## tetragonal xenon difluoride [I4/mmm]
HSE03 results
calculated minimum vertical band gap: 4.157 eV